First-principles data

formula, symmetry, theory, remark, "energy of mixing ΔE_mix (reference states: Sr2UCu2S5 and Sr2UAg2S5, both in space group C2/m) [meV atom⁻¹]"
Sr2UCuAgS5, "Cm, #8", hybrid DFT (HSE06), doubtful: it includes the strain energy of another functional's geometry, 7.044